Computed values

Calculations on the (010) surface plane of BaNb$_2$O$_6$ (C2/m) (7.8 Å film) with r2SCAN yield a conduction band minimum below the vacuum level of 2.3 eV.
Calculations on the (010) surface plane of RbSnCl$_3$ (Amm2) (19.0 Å film) with HSE06 (remark: doubtful: the cells may differ in a second way, such as a distortion that only some of them made, so their differences needn't come from the stated change) yield a computed band-gap energy of 2.5 eV.